Calculated properties

formula, space group, functional, result
PbGaTeO6, P-31c, r2SCAN, free-carrier plasma energy without interband screening 2.71 eV; lowest bare plasma energy over all polarisations 2.43 eV; position of the lowest plasmon resonance 1.32 eV; threshold photon energy ħω_ib for interband absorption 1.64 eV; optical transparency window width ΔE above the plasmon 0.32 eV; fraction of incident sunlight absorbed by an opaque specimen 74 %
Zr8C2O, "C2/m, no. 12", r2SCAN, volume per atom 18 Å3/atom
Bi2MnTiO6, "R3, no. 146", r2SCAN+U, elastic stiffness constant C11 190 GPa; elastic stiffness constant C12 122 GPa; elastic stiffness constant C13 41.2 GPa; elastic stiffness constant C33 117 GPa; elastic stiffness constant C44 27.5 GPa; elastic stiffness constant C14 21.1 GPa
LiMnF4, "I4_1md, no. 109", r2SCAN+U, me* 9.70 mₑ
NaPH2Se2, "C2/m, no. 12", HSE06, calculated direct band gap 3.12 eV; calculated energy gap including spin-orbit interaction 3.06 eV
C10H26Co3N4O20P4, "P-1, no. 2", r2SCAN+U+rVV10, density ρ 2.36 g/cm3
BaMgSnTe3, "P2_1/m, no. 11", r2SCAN+rVV10 shifted to the HSE06 gap, "refractive index n for 589 nm light polarised at 6° to the c axis 3.12; 589 nm index of refraction with vibration direction approximately normal to (100) 3.46; n (E ∥ b, λ = 589 nm) 3.60"
Fr2LaF6, P-62m, r2SCAN, shortest La–F bond length 2.41 Å; shortest Fr–F bond length 3.01 Å